{"formula": "α-cristobalite SiO2(101) with 4.9 single silanols per nm²", "case": "C atom (in a molecule with no bond to the surface; bonded to 3 H and Si; one of 3 alike) of intact adsorbed SiMe3(NH2), coverage 0.61 per nm²", "xc": "r2SCAN ΔSCF on r2SCAN+rVV10 geometries", "remark": "not checked against measurements", "core-level C 1s binding-energy shift (relative to C bonded to 3 H and Si in gaseous SiMe3(NH2)) [eV]": 0.02, "initial-state part of the C 1s shift (relative to C bonded to 3 H and Si in gaseous SiMe3(NH2)) [eV]": 0.57, "final-state (screening) part of the C 1s shift (relative to C bonded to 3 H and Si in gaseous SiMe3(NH2)) [eV]": -0.55}
{"formula": "surface-fluorinated monoclinic HfO₂(001) bearing 7.6 bridging fluorine atoms per square nanometer", "case": "C atom (bonded to H and 2 C; one of 3 alike) of intact adsorbed pyridine, at a coverage of 0.95/nm²", "xc": "PBEsol ΔSCF on r2SCAN+rVV10 geometries", "remark": "not checked against measurements; one of several forms of this termination; the surface is metastable, as it has a lower form", "core-level C 1s binding-energy shift relative to C bonded to H and 2 C in gaseous pyridine, a mean over 3 such atoms [eV]": 0.30}